Computed values

Within DFT (PBEsol), ordered GaP0.5Sb0.5 (P3m1) (uniaxial strain ε = -0.5% along [1-100]) is found to have a volume of 24.1 Å³/atom.